{"formula": "reconstructed bare β-Si3N4(0001) after substitution of Br for N (0.7 N sites per nm², 3 Br per site)", "case": "reaction N(surface) + 3 HBr(g) → 3 Br(surface) + NH3(g), cell area 1.50 nm²", "xc": "HSE06//r2SCAN+rVV10", "remark": "not checked against measurements; a rebuilt layer, which a real surface needn't reach; its edge-sharing tetrahedra may be unusually reactive", "coverage-averaged reaction energy, 0 → this coverage [eV]": -6.01}
{"formula": "Cl adsorbed on clean In0.5Ga0.5As(110), coverage 11.0 nm⁻²", "case": "reaction Cl(g) → Cl(surface), cell area 1.46 nm²", "xc": "HSE06//r2SCAN+rVV10", "remark": "r2SCAN+rVV10 missed its lab check on metals; a rebuilt layer, which a real surface needn't reach; the alloy is an ordered stand-in", "coverage-averaged reaction energy, 0 → this coverage [eV]": -2.77}
{"formula": "hydroxyl-terminated monoclinic-phase ZrO2(001) carrying 7.5 bridging OH groups per nm², after 5.6 OH groups per nm² were each replaced by one F", "case": "reaction OH(surface) + HF(g) → F(surface) + H2O(g), cell area 1.07 nm²", "xc": "RPBE//r2SCAN+rVV10", "remark": "not checked against measurements", "coverage-averaged reaction energy, 0 → this coverage [eV]": -0.54, "mean differential reaction energy over the coverage step from 3.7 per nm² to this coverage [eV]": -0.47}
{"formula": "initially bare 4H-SiC(11-20) after adsorption of 0.9 S per nm²", "case": "reaction S(g) → S(surface), cell area 1.07 nm²", "xc": "RPBE//r2SCAN+rVV10", "remark": "r2SCAN+rVV10 missed its lab check on metals", "coverage-averaged reaction energy, 0 → this coverage [eV]": -4.07}
{"formula": "α-Al2O3(1-102) (initially bare) after replacement of 6.6 O/nm² with 2 F per O", "case": "reaction O(surface) + F2(g) → 2 F(surface) + 1/2 O2(g), cell area 1.22 nm²", "xc": "HSE06//r2SCAN+rVV10", "remark": "not checked against measurements; a rebuilt layer, which a real surface needn't reach", "coverage-averaged reaction energy, 0 → this coverage [eV]": -5.21}
{"formula": "clean W(100) surface after uptake of 30.0 F atoms/nm²", "case": "reaction HF(g) → F(surface) + 1/2 H2(g), cell area 0.80 nm²", "xc": "RPBE//r2SCAN+rVV10", "remark": "r2SCAN+rVV10 missed its lab check; a rebuilt layer, which a real surface needn't reach; r2SCAN+rVV10's magnetism here may be an artefact", "coverage-averaged reaction energy, 0 → this coverage [eV]": -0.58}
{"formula": "α-quartz SiO2(0001) after exchange of 2.8 O/nm² for Cl at a Cl:O ratio of 2:1, starting from the bare siloxane termination", "case": "reaction O(surface) + Cl2(g) → 2 Cl(surface) + 1/2 O2(g), cell area 1.44 nm²", "xc": "HSE06//r2SCAN+rVV10", "remark": "not checked against measurements; a rebuilt layer, which a real surface needn't reach", "coverage-averaged reaction energy, 0 → this coverage [eV]": 0.45}
{"formula": "CoSi2(111) (Si/Co/Si trilayer termination) + 0.9 O/nm² (adsorbed on the bare surface)", "case": "reaction H2O(g) → O(surface) + H2(g), cell area 1.10 nm²", "xc": "RPBE//r2SCAN+rVV10", "remark": "not checked against measurements", "coverage-averaged reaction energy, 0 → this coverage [eV]": 0.16}
{"formula": "clean Ir(100) surface after uptake of 6.8 F atoms/nm²", "case": "reaction HF(g) → F(surface) + 1/2 H2(g), cell area 1.18 nm²", "xc": "RPBE//r2SCAN+rVV10", "remark": "r2SCAN+rVV10 missed its lab check", "coverage-averaged reaction energy, 0 → this coverage [eV]": 0.39}
{"formula": "rearranged bare-surface C54-TiSi2(001) with 7.7 S atoms per nm² adsorbed", "case": "reaction S(g) → S(surface), cell area 1.57 nm²", "xc": "r2SCAN+rVV10", "remark": "not checked against measurements; a rebuilt layer, which a real surface needn't reach", "coverage-averaged reaction energy, 0 → this coverage [eV]": -4.98}
{"formula": "H/Si0.5Ge0.5(100)-p(2×2) (buckled dimers) at 4.9 H nm⁻², from the clean surface", "case": "reaction 1/2 H2(g) → H(surface), cell area 1.23 nm²", "xc": "rev-vdW-DF2//r2SCAN+rVV10", "remark": "r2SCAN+rVV10 missed its lab check on metals; one random arrangement of the alloy", "coverage-averaged reaction energy, 0 → this coverage [eV]": -0.65, "mean differential reaction energy over the coverage step from 3.3 per nm² to this coverage [eV]": -0.67}
{"formula": "initially bare diamond(100), with symmetric dimers (2×1), after adsorbing 4.0 HF per nm²", "case": "reaction HF(g) → HF(surface, split or whole), cell area 1.01 nm²", "xc": "r2SCAN+rVV10", "remark": "this method missed its lab check on metals; r2SCAN+rVV10's magnetism here may be an artefact", "coverage-averaged reaction energy, 0 → this coverage [eV]": -3.30, "mean differential reaction energy over the coverage step from 1.0 per nm² to this coverage [eV]": -3.31}
{"formula": "H-passivated Ge(111) (one H per top Ge atom) in which 4.8 H/nm² have been swapped for Cl", "case": "reaction H(surface) + 1/2 Cl2(g) → Cl(surface) + 1/2 H2(g), cell area 1.25 nm²", "xc": "HSE06//r2SCAN+rVV10", "remark": "r2SCAN+rVV10 missed its lab check on metals", "coverage-averaged reaction energy, 0 → this coverage [eV]": -1.43}
{"formula": "initially bare rutile TiO2(110), after replacing 0.9 O per nm² by S", "case": "reaction O(surface) + H2S(g) → S(surface) + H2O(g), cell area 1.15 nm²", "xc": "rev-vdW-DF2//r2SCAN+rVV10", "remark": "not checked against measurements; sensitive to the slab's thickness", "coverage-averaged reaction energy, 0 → this coverage [eV]": 0.67}
{"formula": "clean Ru(10-10) surface after uptake of 2.2 S atoms/nm²", "case": "reaction H2S(g) → S(surface) + H2(g), cell area 0.92 nm²", "xc": "rev-vdW-DF2//r2SCAN+rVV10", "remark": "r2SCAN+rVV10 missed its lab check; r2SCAN+rVV10's magnetism here may be an artefact", "coverage-averaged reaction energy, 0 → this coverage [eV]": -2.83}
{"formula": "clean Pd(100) surface after uptake of 3.3 Cl atoms/nm²", "case": "reaction HCl(g) → Cl(surface) + 1/2 H2(g), cell area 1.21 nm²", "xc": "r2SCAN+rVV10", "remark": "this method missed its lab check; its electronic state is in doubt; r2SCAN+rVV10's magnetism here may be an artefact", "coverage-averaged reaction energy, 0 → this coverage [eV]": -1.44}
{"formula": "initially bare Au(111), after adsorbing 20.6 Cl per nm²", "case": "reaction HCl(g) → Cl(surface) + 1/2 H2(g), 0.87 nm² cell", "xc": "rev-vdW-DF2//r2SCAN+rVV10", "remark": "r2SCAN+rVV10 missed its lab check; a lower structure may exist; a rebuilt layer, which a real surface needn't reach", "coverage-averaged reaction energy, 0 → this coverage [eV]": 0.24}
{"formula": "initially bare rutile GeO2(110), after replacing 1.9 O per nm² by 2 Cl each", "case": "reaction O(surface) + 2 HCl(g) → 2 Cl(surface) + H2O(g), 1.07 nm² cell", "xc": "r2SCAN+rVV10", "remark": "not checked against measurements; sensitive to the slab's thickness", "coverage-averaged reaction energy, 0 → this coverage [eV]": -1.25, "mean differential reaction energy over the coverage step from 0.9 per nm² to this coverage [eV]": -1.24}
{"formula": "initially bare α-MoO3(010), after replacing 3.1 O per nm² by S", "case": "reaction O(surface) + 1/2 S2(g) → S(surface) + 1/2 O2(g), cell area 1.29 nm²", "xc": "r2SCAN+rVV10", "remark": "not checked against measurements; the slab may be too thin", "coverage-averaged reaction energy, 0 → this coverage [eV]": 1.54}
{"formula": "OH/H-terminated GaN(10-10) (OH on every top Ga, H on every top N) with 4.1 OH nm⁻² exchanged for F", "case": "reaction OH(surface) + 1/2 F2(g) → F(surface) + 1/2 O2(g) + 1/2 H2(g), cell area 0.99 nm²", "xc": "HSE06//r2SCAN+rVV10", "remark": "not checked against measurements", "coverage-averaged reaction energy, 0 → this coverage [eV]": -0.57}
{"formula": "F adsorbed on clean HfN(100), coverage 9.8 nm⁻²", "case": "reaction F(g) → F(surface), cell area 0.81 nm²", "xc": "r2SCAN+rVV10", "remark": "not checked against measurements; a rebuilt layer, which a real surface needn't reach; r2SCAN+rVV10's magnetism here may be an artefact", "coverage-averaged reaction energy, 0 → this coverage [eV]": -6.15}
{"formula": "initially bare amorphous InGaZnO4, after replacing 7.7 O per nm² by 2 Cl each", "case": "reaction O(surface) + 2 HCl(g) → 2 Cl(surface) + H2O(g), 1.16 nm² cell", "xc": "r2SCAN+rVV10", "remark": "not checked against measurements; a rebuilt layer, which a real surface needn't reach; one patch of a glass that a learned potential made", "mean differential reaction energy over the coverage step from 6.0 per nm² to this coverage [eV]": -0.93}
{"formula": "initially bare (100) surface of MgO after O→S exchange of 0.7 per nm²", "case": "reaction O(surface) + 1/2 S2(g) → S(surface) + 1/2 O2(g), cell area 1.41 nm²", "xc": "RPBE//r2SCAN+rVV10", "remark": "not checked against measurements", "coverage-averaged reaction energy, 0 → this coverage [eV]": 1.87}
{"formula": "clean Ag(111) surface after uptake of 4.6 O atoms/nm²", "case": "reaction O(g) → O(surface), cell area 0.86 nm²", "xc": "rev-vdW-DF2//r2SCAN+rVV10", "remark": "r2SCAN+rVV10 missed its lab check; a rebuilt layer, which a real surface needn't reach", "coverage-averaged reaction energy, 0 → this coverage [eV]": -3.57}
{"formula": "initially bare Rh(111), after adsorbing 1.3 Br per nm²", "case": "reaction HBr(g) → Br(surface) + 1/2 H2(g), 0.75 nm² cell", "xc": "RPBE//r2SCAN+rVV10", "remark": "r2SCAN+rVV10 missed its lab check; its electronic state is in doubt; r2SCAN+rVV10's magnetism here may be an artefact", "coverage-averaged reaction energy, 0 → this coverage [eV]": -1.11}
{"formula": "HCl/Cu2O(111) (14.5 molecules nm⁻² adsorbed on the clean surface)", "case": "reaction HCl(g) → HCl(surface, split or whole), cell area 1.24 nm²", "xc": "(RPA+rSE)@PBEsol//r2SCAN+rVV10", "remark": "not checked against measurements; a rebuilt layer, which a real surface needn't reach", "coverage-averaged reaction energy, 0 → this coverage [eV]": -1.23}
{"formula": "mono-H-terminated Si(100)-(2×1) (one H bonded to each dimer atom) following adsorption of 2.5 HF per nm²", "case": "reaction HF(g) → HF(surface, split or whole), cell area 1.18 nm²", "xc": "HSE06//r2SCAN+rVV10", "remark": "r2SCAN+rVV10 missed its lab check on metals; a rebuilt layer, which a real surface needn't reach", "mean differential reaction energy over the coverage step from 1.7 per nm² to this coverage [eV]": -1.23}
{"formula": "F-terminated bixbyite Y2O3(111) (fluorinated, 3.1 bridging F nm⁻²) with an additional 0.5 HF nm⁻² adsorbed", "case": "reaction HF(g) → HF(surface, split or whole), cell area 1.94 nm²", "xc": "rev-vdW-DF2//r2SCAN+rVV10", "remark": "not checked against measurements", "coverage-averaged reaction energy, 0 → this coverage [eV]": -2.14}
{"formula": "initially bare ZrN(100), after adsorbing 19.1 O per nm²", "case": "reaction 1/2 O2(g) → O(surface), 0.84 nm² cell", "xc": "r2SCAN+rVV10", "remark": "not checked against measurements; a rebuilt layer, which a real surface needn't reach; the slab may be too thin", "coverage-averaged reaction energy, 0 → this coverage [eV]": -3.70, "mean differential reaction energy over the coverage step from 14.3 per nm² to this coverage [eV]": -2.96}
{"formula": "initially bare TiN(100), after adsorbing 5.6 S per nm²", "case": "reaction H2S(g) → S(surface) + H2(g), 0.71 nm² cell", "xc": "rev-vdW-DF2//r2SCAN+rVV10", "remark": "not checked against measurements; a rebuilt layer, which a real surface needn't reach", "coverage-averaged reaction energy, 0 → this coverage [eV]": -0.53}
{"formula": "clean Co(0001) surface after uptake of 9.5 Cl atoms/nm²", "case": "reaction HCl(g) → Cl(surface) + 1/2 H2(g), cell area 0.63 nm²", "xc": "RPBE//r2SCAN+rVV10", "remark": "r2SCAN+rVV10 missed its lab check", "coverage-averaged reaction energy, 0 → this coverage [eV]": -0.48}
{"formula": "reconstructed hydroxylated tetragonal SrTiO3(001), SrO-terminated, with OH bridging two Sr and lattice OH, after replacing 1.7 OH per nm² by Br", "case": "reaction OH(surface) + 1/2 Br2(g) → Br(surface) + 1/2 O2(g) + 1/2 H2(g), cell area 1.21 nm²", "xc": "RPBE//r2SCAN+rVV10", "remark": "not checked against measurements", "coverage-averaged reaction energy, 0 → this coverage [eV]": 0.78}